Computed values

compound	symmetry	theory	remark	result	lab value
I4mm BaSrTi2O6(100) [perovskite (110)] on F-43m CdTe(110)	-	r2SCAN+rVV10	-	work of separation 0.576 J/m²; shortest distance across 2.23 Å; interface dipole -0.755 eV	-
Ca (111) (Fm-3m) on Al5C3N (0001) (P63/mmc)	-	r2SCAN+rVV10	-	shortest distance across 2.81 Å; interface dipole 0.497 eV	-
BaO2 (001) (I4/mmm)/ZnSiAs2 (100) (I-42d) heterojunction	-	r2SCAN+rVV10 with HSE06 band edges	-	valence offset (film less substrate) -2.12 eV; conduction offset (film less substrate) 0.0419 eV	-
P4/nmm Ta2Se(001) on P2/c NiWO4(010)	-	r2SCAN+rVV10	this method failed a lab check: work of separation	work of separation 0.606 J/m²	-
Fm-3m Ag(100) on C2/m Al2O3(100)	-	r2SCAN+rVV10 with HSE06 band edges	this method failed a lab check: a barrier's change between two metals on one substrate	electron barrier 1.95 eV; hole barrier 4.69 eV	Ag on Al2O3: Schottky barrier for electrons = 2.71 eV (film, 77 K, 2.5 nm thermally grown AlOx tunnel barrier, Fowler-Nordheim tunnelling onset)
Zr3Al	Pm-3m	DFT (r2SCAN)	-	formation energy -0.31 eV per atom	-
AgBr (100) (Fm-3m) on InSe (0001) (R3m), fit 2	-	r2SCAN+rVV10	-	work of separation 0.307 J/m²; shortest distance across 3.15 Å; interface dipole 0.751 eV	-
F-43m InP(110) on Pm-3m BaZrO3(110)	-	r2SCAN+rVV10 with HSE06 band edges	-	valence offset (film less substrate) 2.64 eV; conduction offset (film less substrate) -0.655 eV	-
2D heterostructure WSe2/WSSe	-	r2SCAN+rVV10	-	binding energy 17.7 meV/Å²; spacing 3.55 Å; interface dipole 0.00722 eV	-
Pm-3m TiRe(110) on P4/nmm LaSF(001)	-	r2SCAN+rVV10	this method failed a lab check: work of separation	work of separation 2.14 J/m²	-
LiNi4Cd8	I4/mmm	DFT (r2SCAN)	the crystal is unstable	energy given off on taking up solid Mg 0.95 eV per Mg atom	-
NiAl (110) bonded to La2O3 (0001)	-	r2SCAN+rVV10	this method failed a lab check: a work of adhesion's change between two substrates	work of separation 1.05 J/m²; work of adhesion (at most twice the metal's surface energy) 1.05 J/m²; contact angle 118 degrees	-